DFT results

- antimony dopant replacing silicon at site 1 of atomic plane 5 (coordinated by 4 Si) at the interface between silicon and amorphous Ti<sub>0.50</sub>Si<sub>0.50</sub>, sample 14: r2SCAN (VASP, relaxed, k points: 4, spin orbit: False) ΔE<sub>seg</sub> (bulk reference) -0.19 eV, ΔSBH for electrons -0.468 eV, excess volume introduced by the dopant -3.90 Å³
- P for Si in the film (site 3, with 3 Ti, 1 Ge and 2 Si as neighbours) at a contact of amorphous Ti0.50(Si,Ge)0.50 on Si0.5Ge0.5, sample 17: r2SCAN (VASP, relaxed, k points: 4) ΔE<sub>seg</sub> (bulk reference) -0.96 eV, ΔSBH for electrons 0.005 eV, excess volume introduced by the dopant -3.47 Å³
- gallium dopant replacing silicon at site 2 of atomic plane 2 (coordinated by 4 Si) at the interface between silicon and amorphous Ni<sub>0.50</sub>Si<sub>0.50</sub>, sample 3: HSE06 + spin-orbit coupling ΔE<sub>seg</sub> (bulk reference) -0.39 eV, ΔSBH for electrons 0.215 eV
- sample 16 of silicon contacted by amorphous Ti<sub>0.50</sub>Si<sub>0.50</sub> with the Si atom at site 1 of plane 1 (adjacent to 2 Ti and 4 Si) replaced by B: HSE06 + spin-orbit coupling ΔE<sub>seg</sub> (bulk reference) -0.62 eV, ΔSBH for electrons -0.033 eV
- P_Si in the film at the a-Ti<sub>0.50</sub>Si<sub>0.50</sub>/Si interface (wide sample 5, site 19, coordination: 7 Ti, 2 Si): HSE06 (VASP, unrelaxed) ΔE<sub>seg</sub> (bulk reference) -0.83 eV, ΔSBH for electrons -0.006 eV
- S-on-Si defect in atomic layer 4 (site 8, next to 4 Si atoms) of the Si/amorphous Ti<sub>0.50</sub>Si<sub>0.50</sub> junction, wide sample 7: HSE06 (VASP, unrelaxed) ΔE<sub>seg</sub> (bulk reference) -0.53 eV, ΔSBH for electrons -0.703 eV
- Ga-on-Si defect in atomic layer 5 (site 3, next to 4 Si atoms) of the Si/amorphous Ti<sub>0.50</sub>Si<sub>0.50</sub> junction, wide sample 3: HSE06 + spin-orbit coupling ΔE<sub>seg</sub> (bulk reference) -0.94 eV, ΔSBH for electrons 0.450 eV
- Sn dopant occupying the Ge position surrounded by 4 Ni and 2 Si within amorphous Ni<sub>0.50</sub>(Si,Ge)0.50 in contact with Si<sub>0.5</sub>Ge<sub>0.5</sub> (site 1 of sample 2): r2SCAN (VASP, relaxed, k points: 4, spin orbit: False) ΔE<sub>seg</sub> (bulk reference) -0.06 eV, ΔSBH for electrons -0.032 eV, excess volume introduced by the dopant 6.25 Å³
- As_Si defect at film site 1 of Si/a-Ti<sub>0.50</sub>Si<sub>0.50</sub> interface sample 1 (coordination environment: 4 Ti, 1 Si): HSE06 + spin-orbit coupling ΔE<sub>seg</sub> (bulk reference) -1.15 eV, ΔSBH for electrons 0.002 eV
- indium dopant replacing silicon at site 1 of atomic plane 3 (coordinated by 4 Si) at the interface between silicon and amorphous Ti<sub>0.50</sub>Si<sub>0.50</sub>, sample 7: HSE06 + spin-orbit coupling ΔE<sub>seg</sub> (bulk reference) -0.95 eV, ΔSBH for electrons 0.403 eV
- substitutional gallium impurity at the a-Ti<sub>0.33</sub>(Si,Ge)0.67-on-Si<sub>0.5</sub>Ge<sub>0.5</sub> contact (sample 3, atomic plane 1, Si site 1, first shell of 1 Ge and 3 Si): HSE06 + spin-orbit coupling ΔE<sub>seg</sub> (bulk reference) -0.44 eV, ΔSBH for electrons 0.410 eV
- selenium dopant replacing silicon at site 2 of atomic plane 2 (coordinated by 4 Si) at the interface between silicon and amorphous Pt<sub>0.50</sub>Si<sub>0.50</sub>, sample 4: HSE06 + spin-orbit coupling ΔE<sub>seg</sub> (bulk reference) -1.60 eV, ΔSBH for electrons -0.787 eV
- sample 10 of silicon contacted by amorphous Ti<sub>0.50</sub>Si<sub>0.50</sub> with the Si atom at site 2 of plane 1 (adjacent to 2 Ti and 2 Si) replaced by Sn: r2SCAN (VASP, unrelaxed, k points: 2, spin orbit: False) ΔE<sub>seg</sub> (bulk reference) -0.99 eV, ΔSBH for electrons -0.009 eV
- P_Ge defect at film site 3 of Ge/a-Ti<sub>0.50</sub>Ge<sub>0.50</sub> interface sample 1 (coordination environment: 5 Ti, 2 Ge): PET-MAD (a learned potential, unrelaxed) ΔE<sub>seg</sub> (bulk reference) -0.8 eV
- Al-doped a-Ti<sub>0.50</sub>(Si,Ge)0.50/Si<sub>0.5</sub>Ge<sub>0.5</sub> contact (sample 1, dopant on Ge site 3 in plane 4, with 2 Ge and 2 Si neighbors): HSE06 + spin-orbit coupling ΔE<sub>seg</sub> (bulk reference) -0.39 eV, ΔSBH for electrons 0.877 eV
- substitutional sulfur impurity at the a-Ti<sub>0.33</sub>(Si,Ge)0.67-on-Si<sub>0.5</sub>Ge<sub>0.5</sub> contact (sample 4, atomic plane 4, Si site 1, first shell of 1 Ge and 3 Si): HSE06 + spin-orbit coupling ΔE<sub>seg</sub> (bulk reference) -0.52 eV, ΔSBH for electrons -0.477 eV
- Se_Si in the film at the a-Ti<sub>0.50</sub>Si<sub>0.50</sub>/Si interface (wide sample 9, site 1, coordination: 2 Ti, 2 Si): r2SCAN (VASP, relaxed, k points: 3) ΔE<sub>seg</sub> (bulk reference) -2.04 eV, ΔSBH for electrons -0.092 eV, excess volume introduced by the dopant 2.41 Å³
- boron dopant replacing silicon at site 1 of atomic plane 1 (coordinated by 4 Si) at the interface between silicon and amorphous Y<sub>0.33</sub>Si<sub>0.67</sub>, sample 4: r2SCAN (VASP, relaxed, k points: 4) ΔE<sub>seg</sub> (bulk reference) -0.01 eV, ΔSBH for electrons 0.287 eV, excess volume introduced by the dopant -13.3 Å³
- As-doped a-Ni<sub>0.50</sub>(Si,Ge)0.50/Si<sub>0.5</sub>Ge<sub>0.5</sub> contact (sample 3, dopant on Ge site 2 in plane 3, with 3 Ge and 1 Si neighbors): r2SCAN (VASP, unrelaxed, k points: 4) ΔE<sub>seg</sub> (bulk reference) -0.75 eV, ΔSBH for electrons -0.390 eV
- interstitial Se in the amorphous film of an a-Ti<sub>0.50</sub>(Si,Ge)0.50/Si<sub>0.5</sub>Ge<sub>0.5</sub> contact (site 3, 3 Ti, 2 Ge and 2 Si neighbors, sample 17): HSE06 + spin-orbit coupling ΔE<sub>seg</sub> (bulk reference) -2.51 eV, ΔSBH for electrons -0.069 eV
- C_Ge in the film at the a-Ti<sub>0.50</sub>(Si,Ge)0.50/Si<sub>0.5</sub>Ge<sub>0.5</sub> interface (sample 17, site 1, neighbors: 3 Ge, 1 Si): r2SCAN (VASP, relaxed, k points: 4) ΔE<sub>seg</sub> (bulk reference) 0.34 eV, ΔSBH for electrons -0.05 eV, excess volume introduced by the dopant -19.7 Å³
- P for Si in plane 3 (site 1, with 4 Si as neighbours) at a contact of amorphous Pt0.50Si0.50 on Si, sample 2: HSE06 + spin-orbit coupling ΔE<sub>seg</sub> (bulk reference) -1.13 eV, ΔSBH for electrons -0.669 eV
- B for Ge in plane 1 (site 3, with 3 Ti, 1 Ge and 1 Si as neighbours) at a contact of amorphous Ti0.50(Si,Ge)0.50 on Si0.5Ge0.5, sample 13: HSE06 + spin-orbit coupling ΔE<sub>seg</sub> (bulk reference) 0.53 eV, ΔSBH for electrons 0.077 eV
- As-doped a-Ti<sub>0.50</sub>(Si,Ge)0.50/Si<sub>0.5</sub>Ge<sub>0.5</sub> contact (sample 22, dopant on Ge site 3 in plane 5, with 2 Ge and 2 Si neighbors): r2SCAN (VASP, unrelaxed) ΔE<sub>seg</sub> (bulk reference) -0.24 eV, ΔSBH for electrons -0.870 eV